cubic ordered InSb<sub>0.25</sub>As<sub>0.75</sub> (P-43m) by PBE -> G<sub>VRH</sub> 23.02 GPa, E<sub>Hill</sub> 58.97 GPa, single-crystal elastic constant C11 65.28 GPa, single-crystal elastic constant C12 34.69 GPa, single-crystal elastic constant C44 30.27 GPa
Li6ZnO4 (P42/nmc) by LDA+U -> theoretical direct band gap 3.533 eV
tetragonal ordered Cs<sub>0.5</sub>Li<sub>0.5</sub>TaO<sub>3</sub> (P4/mmm) by HSE06@PBE -> theoretical band gap E<sub>g</sub> 3.71 eV
Ge4SSe3 (Pm), -1% biaxial strain in the (001) plane by rev-vdW-DF2 -> effective mass of electrons 0.22 m0
tetragonal Al2 Ba1 O6 Zr1 (P4/mmm) by MACE-MPA-0 (machine-learned potential) -> mean atomic volume 10.9 Å^3/atom
orthorhombic ordered Mg<sub>0.375</sub>Cd<sub>0.25</sub>Zn<sub>0.375</sub>Se (Cmm2) by GLLB-SC -> effective mass of electrons 0.17 m0
rhombohedral Bi1 Li1 O6 Ti2 (R3), +1% (0001) biaxial strain by r2SCAN+SOC -> theoretical direct band gap 2.990 eV
trigonal ordered Sn<sub>0.25</sub>Si<sub>0.25</sub>Ge<sub>0.5</sub> (P3m1) by PBE -> unit cell dimension a 4.156 Å, length of lattice vector c 6.890 Å, ρ<sub>calc</sub> 4.705 g/cm³, average nearest-neighbour interatomic distance 2.499 Å